Computed values

Formula & Case & Method & Remark & Nearest-neighbor S-Ru distance (shortest) [Å] & Bader charge qB of the S impurity [e] & Normal expansion relative to the clean grain boundary [Å] \\
\hline
S at the (10-13)[1-210] symmetric tilt grain boundary in hcp Ru & substituting for Ru, 2.25 solute atoms per nm² & r2SCAN & the solute changed the boundary's structure & 2.26 & -0.52 & -0.05 \\